Within transition-state theory on RPBE with r2SCAN+rVV10's prefactor, isolated Co(ads) at step B (triangular microfacet) of Cu(111) (remark: the same calculation in r2SCAN+rVV10 missed its lab check on barriers; the prefactor is assumed, and may be tenfold off) is found to have a rate constant k(25 °C) per path for descent of the step by the exchange mechanism of 2.3e+10 s⁻¹ and a rate constant k(100 °C) per path for descent of the step by the exchange mechanism of 5.7e+10 s⁻¹.